Compound; Space group; Case; experiment; Functional; Remark; Theoretical band gap [eV]
Pt2SSe3; -; sheet; -; DFT (r2SCAN); -; 1.62
Sn₃SSeTe; C2, no. 5; ordering with C2 symmetry, 57% of pairs unlike; -; mBJ; doubtful: the gap is so narrow that the bands may be crossed or inverted; 0.14
3C-SiC; -; biaxial ε∥ = -0.5%, (001) plane; unstrained SiC (β (cubic, diamond-type), F-43m): band gap 2.2 eV; GW (G0W0 from PBE); -; 2.18
ordered YIn₁.₅Al₀.₅N₃; Amm2, no. 38; -; -; DFT (PBEsol); -; 0.58
ordered Ga₀.₅Al₀.₅N; Cm, no. 8; -; -; HSE06@PBE; -; 4.27
beta-SnSe; -; biaxial ε∥ = -0.8%, (010) plane; unstrained SnSe (Pnma): band gap 0.86 eV (300 K, indirect); HSE06@PBE; doubtful; 0.49
AuNbCSn; P3m1, no. 156; pressurized to 0.5 GPa; -; DFT (PBE); -; 0.00
marcasite FeTe₂; Pnnm, no. 58; ε_[010] = -3%, uniaxial; unstrained FeTe2 (Pnnm): band gap 0.92 eV (thermal gap); DFT (PBE); doubtful: the gap is so narrow that the bands may be crossed or inverted; 0.06
LaLuAl2O6; I-42m; -; -; PBE0@PBE; -; 6.33
In₂GaS₃ (indium gallium sulfide); Immm, no. 71; +1.5% (001) biaxial strain, out-of-plane dimension fixed; -; DFT (PBE); -; 0.00
zinc-blende AlP; F4̄3m, no. 216; -; band gap 2.43 eV; PBE0; -; 3.09
rock-salt BaTe; Fm3̄m, no. 225; -; -; hybrid DFT (HSE06); -; 1.96
cubic KNbO₃; -; ε_[111] = -1.2%, uniaxial; -; DFT (r2SCAN); -; 1.91
VGe3; Pm-3n; +2.4% uniaxial strain along [111]; -; SCAN; -; 0.00
ordered SnS₁.₇₅Se₀.₂₅; P3m1, no. 156; biaxial ε∥ = -1.2%, (0001) plane; -; HSE06@PBE; -; 1.31
H₂ZrMoO₆; R3̄, no. 148; -; -; DFT (r2SCAN); -; 1.84